[TeCl$_4$(H$_2$O)$_2$](aq), octahedral, singlet by ωB97M-V/SMD//B3LYP-D4 with no outer waters => HOMO energy -9.641 eV, LUMO energy (may be a diffuse state) -0.824 eV, continuum solvation energy -95.8 kJ/mol, dipole moment 8.60 D
AlRu (space group Pm-3m, #221), step along [010] on the Al-terminated (100) surface, unreconstructed, one layer high, from the vicinal (201) surface with terraces 6.0 Å wide, second lowest-energy edge termination in PBEsol at midway chemical potentials, whose least coordinated atom is Al with 8 neighbours, with 0.5 fewer Al atoms per period than the crystal and its terraces would have by RPBE on rescaled PBEsol geometries (remark: such dipoles came out smaller than the few measured ones) => step dipole moment per period (positive if it lowers the work function) -0.565 D
Ru(0001) (clean), band of the C-H stretch of CH3 bonded to N (the higher in wavenumber of 2 such; 2 modes per cell) at the reacting site before the step NMe2* + H* → HNMe2 (earlier: HNMe2 dissociates at a bond to H), 1.0 nm² cell by r2SCAN+rVV10 (remark: such values missed their lab check in r2SCAN+rVV10) => harmonic wavenumber of the band's lowest mode 2977 cm-1, harmonic wavenumber of the band's highest mode 2983 cm-1
reactant complex (RC) for the abstraction NbF$_5$(g) + SiH$_3$(g) → NbF$_4$(g) + SiH$_3$F(g), doublet by r2SCAN-D4//ωB97X-D3(BJ) (remark: not checked against measurements) => enthalpy at 298 K relative to the separated reactants -20.2 kJ/mol
shorted SrMoO$_3$(001)/BaTiO$_3$(001)/SrMoO$_3$(001) MFM stack (tetragonal P4mm ferroelectric, MoO$_2$ electrode termination), 17 cation planes thick, ending in BaO, cubic perovskite SrMoO3 strained to fit the film, abrupt single-domain model by PBEsol on r2SCAN+rVV10 geometries (remark: not checked against measurements; carriers spilled into the film in r2SCAN+rVV10, so barriers and fields reflect a pinned band edge, not the interface) => out-of-plane electric field in the film (negative if it opposes the polarization) -1.6 MV/cm
gas-phase reaction InMe2(SiH3) → InMe2 + SiH3 by CCSD(T)//PBE0-D3(BJ) (remark: not checked against measurements) => bond dissociation enthalpy at 298 K 259.4 kJ/mol
elementary step SiH$_3$OC(CF$_3$)(CHC(CF$_3$)(O))* → SiH$_3$* + hfac* over Cu(111), hfac: hexafluoroacetylacetonate by optB88-vdW//rev-vdW-DF2 (remark: not checked against measurements) => reaction energy (each species adsorbed separately) 0.21 eV
Si-N bond-breaking reaction in wet etching of silicon nitride by aqueous HF plus H$_3$O⁺ (cluster model Si(NH$_2$)$_2$(OH)-NHSiH$_3$), 3 further explicit waters, etchant at 1 mol/L, its parts already together, associative path by DLPNO-CCSD(T)/CBS//B3LYP-D4 plus ωB97M-V/SMD solvation (remark: this method missed its lab check) => Gibbs energy of the reactant complex relative to the separated reactants (25 °C) -20.6 kJ/mol, Gibbs energy of the first transition state relative to the separated reactants (Si-F forms and H transfer, 25 °C) -12.4 kJ/mol, Gibbs energy of the first intermediate relative to the separated reactants (adduct, 25 °C) -54.4 kJ/mol, Gibbs energy of the second intermediate relative to the separated reactants (adduct, 25 °C) -117.6 kJ/mol, Gibbs energy of the third transition state relative to the separated reactants (Si-O forms, 25 °C) -90.4 kJ/mol, Gibbs energy of the third intermediate relative to the separated reactants (adduct, 25 °C) -100.2 kJ/mol
zinc blende SiC, In$_{\mathrm{Si}}$ defect, charge -1, no free-carrier scattering, 1e20 defects/cm³ by PBEsol (partly with r2SCAN force constants) + T-matrix and Boltzmann transport (remark: the same calculation in r2SCAN missed its lab check on dopants that give free carriers; the defect's scattering is probably a little low; may not be converged in the phonon mesh; from a small supercell, whose images affect the defect strongly) => lattice thermal conductivity at 200 K 256 W/(m K), lattice thermal conductivity at 400 K 155 W/(m K), lattice thermal conductivity at 600 K 111 W/(m K)
Pca2_1 ZrO$_2$ (011) slab in vacuum (6 cation layers), polar axis c, 1×2 cell, with 1 × (O²⁻ added on the positive face and O²⁻ taken off on the negative face) per 76 Å² cell by HSE06 on r2SCAN+rVV10 geometries (remark: not checked against measurements; the k-mesh can miss a band edge) => ionisation energy (polarization's positive face) 6.85 eV, ionisation energy (polarization's negative face) 6.52 eV, electron affinity (polarization's positive face) 1.97 eV, electron affinity (polarization's negative face) 1.64 eV, computed band gap (counting any surface states) 4.88 eV
gaseous SrBr2, name: strontium dibromide by ωB97M-V//ωB97X-D3(BJ) (remark: not checked against measurements) => vertical ionization energy 9.79 eV, adiabatic ionization energy 8.76 eV, vertical electron affinity 0.87 eV, adiabatic electron affinity 1.06 eV, anion vertical detachment energy 1.19 eV
perovskite GdScO3, (001) film at +2% biaxial strain, space group P21/m, pseudocubic axes a ≤ b by DFT (PBEsol) (remark: the same calculation in PBEsol on the r2SCAN+rVV10 structure missed its lab check) => optical permittivity along a 4.91, optical permittivity along b 4.66, optical permittivity along c 4.92
elementary step *HI + *O → *OH + *I on the Si-terminated (011) surface of PtSi (lattice parameters b < a < c) by harmonic transition-state theory on RPBE//rev-vdW-DF2 (remark: the surface itself rearranges) => log10 of the forward rate constant in s⁻¹ (200 °C, per site at unit coverages) 10.9, log10 of the forward rate constant in s⁻¹ (300 °C, per site at unit coverages) 11.0, log10 of the forward rate constant in s⁻¹ (400 °C, per site at unit coverages) 11.0, log10 of the backward rate constant in s⁻¹ (300 °C, per site at unit coverages) -9.5
CO adsorbed on Al/Ni-terminated NiAl(110) precovered with 4.3 CO per nm², 0.94 nm² cell by r2SCAN+rVV10//rev-vdW-DF2 (remark: the same calculation in rev-vdW-DF2 missed its lab check on clean surfaces) => adsorption energy (negative if bound) -1.42 eV, change in adsorption energy from the clean surface (positive if weaker) 0.05 eV
pair of neutral Be and B atoms in vacuum, lowest electronic state found, positive if the B end is positive by scalar-relativistic r2SCAN => dipole moment (1.2 Å apart) -2.03 D, dipole moment (1.3 Å apart) -2.19 D, dipole moment (1.4 Å apart) -2.26 D, dipole moment (1.5 Å apart) -2.28 D
P21/c monoclinic phase of Hf$_{0.5}$Zr$_{0.5}$O$_2$ with Mn dopants at 6.25% of cation sites and charge-neutralizing O vacancies at 3.12% of sites, stress-free, one quasi-random Hf15Zr15Mn2O62 cell by DFT (PBEsol) (remark: not checked against measurements) => computed band gap (counting any defect levels) 1.50 eV
gaseous PbBr, name: lead monobromide by ωB97M-V//ωB97X-D3(BJ) => Pb 6p share of the orbital emptied by vertical ionization 88 %, Br 4p share of the orbital emptied by vertical ionization 8 %, share of the orbital emptied by vertical ionization that lies outside the free atoms' occupied shells 4 %, root-mean-square radius of the orbital emptied by vertical ionization 1.9 Å
bare TiN(100), reaction [C4H9S]* + RuO4 → [C4H9S]ORuO3* at a full inhibitor layer of butanethiol (bound by BuSH → C4H9S* + ½ H2; 5.6 per nm²), 1.78 nm² cell, gas at 10 Pa by transition-state theory on r2SCAN+rVV10 (remark: not checked against measurements; from a constrained structure, not a true saddle; other bonds change too; the reference layer relaxed to a lower form; the top may be a constrained point on the way into the layer; with estimated vibrations) => log10 of the reverse rate constant in s⁻¹ (250 °C) -19.0
the aqueous cleavage of the Si-N bond of Si(NH2)2(OH)-NH2 (a cluster model of silicon nitride) by F⁻, 3 further explicit waters, etchant at 1 mol/L, associative path by ωB97M-V/SMD//B3LYP-D4 (remark: this method missed its lab check) => electronic energy of the reactant complex relative to the separated reactants -50.9 kJ/mol, electronic energy of the first transition state relative to the separated reactants (Si-F forms) -15.2 kJ/mol, electronic energy of the first intermediate relative to the separated reactants (adduct) -39.8 kJ/mol, electronic energy of the second transition state relative to the separated reactants (H transfer) -21.5 kJ/mol, electronic energy of the second intermediate relative to the separated reactants (adduct) -43.7 kJ/mol, electronic energy of the third transition state relative to the separated reactants (Si-N breaks and H transfer) -23.7 kJ/mol
diamond cubic Si (space group Fd-3m), As on Si's site next to As on Si's site, in its lowest form at each charge by r2SCAN meta-GGA (remark: the pair may not be bound) => lowest principal value of the elastic dipole (positive if it expands the crystal) (charge +2, Fermi level at the valence band top) 3.5 eV, middle principal value of the elastic dipole (positive if it expands the crystal) (charge +2, Fermi level at the valence band top) 3.5 eV, highest principal value of the elastic dipole (positive if it expands the crystal) (charge +2, Fermi level at the valence band top) 3.8 eV
indium zinc oxide (amorphous, 1 In per 3 Zn), O vacancy (charge +1; the missing O was bonded to 1 In and 3 Zn; nearest metals Zn at 1.9 Å, Zn at 2.0 Å, Zn at 2.1 Å, In at 2.2 Å and Zn at 3.1 Å) by LAK on r2SCAN geometries (remark: not checked against measurements; a learned potential made the glass; it may ionize in a larger cell; this form is never the stable one in HSE06) => standard deviation of the whole ESR pattern from In, Ga and H hyperfine splittings 22.0 mT, standard deviation of the whole ESR pattern from In, Ga and H hyperfine splittings (without the nucleus that adds most) 3.0 mT, participation ratio of the spin (as a share of a cell of about 150 atoms) 0.084
the gas-phase ion-pair formation e⁻ + SbH2(tBu) → SbH2⁻ + tBu⁺ + e⁻ by B2GP-PLYP-D3(BJ)//ωB97X-D3(BJ) (remark: not checked against measurements) => thermochemical threshold energy at 0 K 7.52 eV
gaseous TiCl3(OSiH3)⁻, doublet, anion of: trichloro(siloxo)titanium by ωB97X-D3(BJ) => highest Hirshfeld spin population on one Cl atom 0.04, Hirshfeld spin population on the siloxo ligand 0.01
H⁺ fragment ion production via e⁻ + MoHF$_4$ → MoF$_4$ + H⁺ + 2e⁻ in the gas phase by CCSD(T)//ωB97X-D3(BJ) (remark: not checked against measurements) => thermochemical threshold energy at 0 K 15.42 eV